When the band of the bend of OH bonded to two Al (the highest in wavenumber of 4 such; one mode per cell) at the reacting site after the step O-H* + MoOCl4 → O-MoOCl3* + HCl on hydroxylated α-Al2O3(0001), with 15.3 bridging OH per nm² (1.4 nm² cell) is calculated with PBEsol (remark: not checked against measurements; the product may have lower forms), the IR intensity per cell with the field normal to the surface is 15 km/mol.
We ran optB88-vdW//rev-vdW-DF2 on the reaction Ti(NH2)Br4* → Ti(HBr)(NH)Br3* on N/Ti-terminated TiN(100) (remark: the same calculation in rev-vdW-DF2 missed its lab check) and found that its energy barrier for the surface reaction from the adsorbed initial state is 1.35 eV.